First-principles data

compound; symmetry; system; theory; remark; result; measured
BN; F-43m; Ni on the B site (Ni_B), lowest formation energy configuration for each q; DD-r2SCAN; not checked against measurements; "(0/-) charge transition level above the VBM 3.04 eV; pressure coefficient of ε(0/-1) − EV 7 meV/GPa; linear pressure coefficient of E_CBM − ε(0/-1) -3 meV/GPa"; -
4H-SiC; -; interstitial Ta atom (Ta_i); G0W0@r2SCAN + r2SCAN relaxation energies; "a lower state may be missing; spin-orbit coupling matters here, and is left out; less sure for a partly filled d or f shell; a charge may not be stable; an unsure finite-size correction; the host's gap may be too narrow; not converged with the cell's size; not checked against measurements"; (5+/4+) charge transition level above the VBM 0.07 eV; -
α-quartz GeO2; -; H-F pair (H_i–F_O), lowest formation energy configuration for each q; DD-r2SCAN; "the pair may not be bound; not checked against measurements"; "(2+/0) charge transition level above the VBM 4.65 eV; pressure coefficient of ε(+2/0) − EV 56 meV/GPa; linear pressure coefficient of E_CBM − ε(+2/0) -8 meV/GPa"; -
wurtzite GaN; -; C on the N site (C_N); DD-RSH-CAM; this method missed its lab check; "(+/0) charge transition level above the VBM 0.58 eV; (+/0) charge transition level below the CBM 3.05 eV; (0/-) charge transition level above the VBM 1.20 eV; (0/-) charge transition level below the CBM 2.43 eV"; GaN (P63mc): defect level above the valence band = 0.29 eV (film, for C, donor, (+1/0) transition, C on N site, MOCVD p-type, DLTS), defect level above the valence band = 0.9 eV (for C, deep acceptor, N site), defect level below the conduction band = 3.28 eV (for C, acceptor, C on N site related, n-type GaN, DLOS)
low quartz (SiO2); -; B on the Si site (B_Si), total magnetic moment 2 μB for q = +1 and 1 μB for q = 0, metastable configuration at q = +1; DFT-r2SCAN; "the same atoms are lower as another defect; one charge would lose its carrier to a band; this method missed its lab check"; "(+/0) charge transition level above the VBM -0.03 eV; (+/0) charge transition level below the CBM 6.63 eV"; -
monoclinic HfO2; P21/c; vacancy-Zr pair (V_O–Zr_Hf), 3-fold Hf-coordinated O site, mean distance 2.08 Å, total magnetic moment 1 μB for q = +1 and 0 μB for q = 0, metastable configuration for q = 0; DFT-r2SCAN; this method missed its lab check; "(+/0) charge transition level above the VBM 3.36 eV; (+/0) charge transition level below the CBM 1.23 eV"; -
2H-WS2; P63/mmc; Ru on W's site; DFT-HSE06; "less sure for a partly filled d or f shell; a lower state may be missing"; "(0/-) charge transition level above the VBM 1.31 eV; (0/-) charge transition level below the CBM 0.28 eV"; -
B-Nb2O5; C2/c; As on the O site (As_O), 8f site, 2-fold Nb coordination, ⟨d⟩ = 1.94 Å; DD-RSH-CAM; "a lower state may be missing; an unsure finite-size correction; this method missed its lab check"; "(5+/3+) charge transition level above the VBM 3.81 eV; (5+/3+) charge transition level below the CBM 1.16 eV"; -
zinc-blende InP; F-43m; interstitial B; DFT-HSE06; "a lower state may be missing; this method missed its lab check"; "(3+/+) charge transition level above the VBM 0.37 eV; (3+/+) charge transition level below the CBM 1.04 eV; (+/0) charge transition level above the VBM 1.38 eV; (+/0) charge transition level below the CBM 0.04 eV"; -
HfZrO4; P21; Cr on the Hf site (Cr_Hf), ordered phase of the alloy; DFT-HSE06; "less sure for a partly filled d or f shell; the host's gap may be too narrow; this method missed its lab check"; "(2+/+) charge transition level above the VBM 0.32 eV; (2+/+) charge transition level below the CBM 5.43 eV; (+/0) charge transition level above the VBM 1.09 eV; (+/0) charge transition level below the CBM 4.66 eV; (0/-) charge transition level above the VBM 1.66 eV; (0/-) charge transition level below the CBM 4.09 eV"; -
B-Ta2O5; C2/c; Cu on the Ta site (Cu_Ta); DD-RSH-CAM; "less sure for a partly filled d or f shell; a charge may not be stable; the carriers may be the host's own; this method missed its lab check"; "(4+/3+) charge transition level above the VBM 1.17 eV; (4+/3+) charge transition level below the CBM 4.49 eV"; -
interstitial O in amorphous In-Zn oxide (In:Zn = 1:2); -; at a site where it rests at charge 0 as a peroxide ion, with O bonded to In at 2.23 Å, In at 2.32 Å, and O bonded to In at 2.19 Å, In at 2.29 Å, In at 2.41 Å; DFT-HSE06; "a learned potential made the glass; not checked against measurements, and a related check on crystals missed; one site in one model"; (0/2-) charge transition level above the VBM 1.52 eV; -
ferroelectric orthorhombic ZrO2; -; Cr on the Zr site (Cr_Zr); DFT-HSE06; "less sure for a partly filled d or f shell; the host's gap may be too narrow; this method missed its lab check"; "(2+/+) charge transition level above the VBM 0.43 eV; (2+/+) charge transition level below the CBM 5.10 eV; (+/0) charge transition level above the VBM 1.14 eV; (+/0) charge transition level below the CBM 4.38 eV; (0/-) charge transition level above the VBM 1.67 eV; (0/-) charge transition level below the CBM 3.85 eV"; -
InGaZnO4; P2/m; S on O's site, with its cations ordered, on the O site with 1 Ga + 3 In neighbours at a mean 2.15 Å, net spin 1 μB at charge +5 and 0 μB at charge +4, in a metastable form at charge +4; DFT-r2SCAN; "it has rearranged away from the named sites; one charge is never the lowest (negative U); an unsure charge correction; one charge would lose its carrier to a band; this method missed its lab check"; "(5+/4+) charge transition level above the VBM -0.62 eV; (5+/4+) charge transition level below the CBM 2.41 eV"; -
GeSi3; P-4m2; Se on the Ge site (Se_Ge), ordered phase of the alloy; r2SCAN with HSE06 band edges; "may be too deep; only probably shallow; this method missed its lab check"; "(+/0) charge transition level above the VBM 0.83 eV; (+/0) charge transition level below the CBM 0.09 eV"; -
beta-Si3N4; -; interstitial O atom (O_i), lowest formation energy configuration for each q; DFT-r2SCAN; "a doubtful state; not checked against measurements"; "(0/2-) charge transition level above the VBM 1.75 eV; pressure coefficient of ε(0/-2) − EV 4 meV/GPa; linear pressure coefficient of E_CBM − ε(0/-2) 10 meV/GPa"; -